First-principles data

amorphous InGaZnO4, In atom (bonded to 6 O; 2.54 Å from the defect) at interstitial H (charge -1; as a hydroxyl; nearest metals Zn at 2.1 Å, Ga at 2.4 Å, In at 2.5 Å, Zn at 2.6 Å and Zn at 2.7 Å)
functional: r2SCAN meta-GGA
remark: not checked against measurements; a learned potential made the glass; metals trap two of the electrons, and in HSE06 such forms are almost never as stable as charge +1; includes a lasting rearrangement of the glass; without the cell's charged background, about 0.2 eV higher per unit of positive charge; with the core hole its sign may differ
In 1s binding energy shift in the initial-state approximation, relative to the In mean in the pristine film: 0.38 eV
initial-state indium 1s core-electron binding energy minus that of the same atom without the defect: 0.51 eV